First-principles data

With r2SCAN+rVV10, we obtain for ordered YTe₀.₈S₀.₂ (space group I4/mmm) an interband ε2 (3 eV) of 3.1 and an interband ε2 (5 eV) of 8.9. Calculations on Fr₃Ag₂Br₇ (space group I4/mmm) with r2SCAN+rVV10 yield an interband ε2 (0.5 eV) of 7.5, an interband ε2 (0.75 eV) of 8.9, an interband ε2 (1 eV) of 5.2, an interband ε2 (1.25 eV) of 4.6, an interband ε2 (1.5 eV) of 2.1 and an interband ε2 (2 eV) of 1.2. Calculations on TiTa3Ru4 (space group Pmmm) with r2SCAN yield an interband ε2 (0.5 eV) of 97, an interband ε2 (0.75 eV) of 46, an interband ε2 (1 eV) of 25, an interband ε2 (1.25 eV) of 19, an interband ε2 (1.5 eV) of 17 and an interband ε2 (2 eV) of 18. With r2SCAN, we obtain for La3Ni2Si4 (space group C2/m) an interband ε2 (3 eV) of 12 and an interband ε2 (5 eV) of 10. Calculations on Sc4C2AsS (space group P-6m2) with r2SCAN yield an interband ε2 (0.5 eV) of 1.9, an interband ε2 (0.75 eV) of 2.1, an interband ε2 (1 eV) of 4.8, an interband ε2 (1.25 eV) of 13, an interband ε2 (1.5 eV) of 10 and an interband ε2 (2 eV) of 10. With r2SCAN, we obtain for LaYIn (space group I4mm) an interband ε2 (0.5 eV) of 34, an interband ε2 (0.75 eV) of 40, an interband ε2 (1 eV) of 34, an interband ε2 (1.25 eV) of 32, an interband ε2 (1.5 eV) of 25 and an interband ε2 (2 eV) of 21. Calculations on Ca₃ZrRh₄ (space group P4/mmm) with r2SCAN yield an interband ε2 (3 eV) of 8.0 and an interband ε2 (5 eV) of 8.7. Calculations on Pd3Au2Bi (space group Cmmm) with r2SCAN yield an interband ε2 (0.5 eV) of 39, an interband ε2 (0.75 eV) of 54, an interband ε2 (1 eV) of 47, an interband ε2 (1.25 eV) of 35, an interband ε2 (1.5 eV) of 27 and an interband ε2 (2 eV) of 25.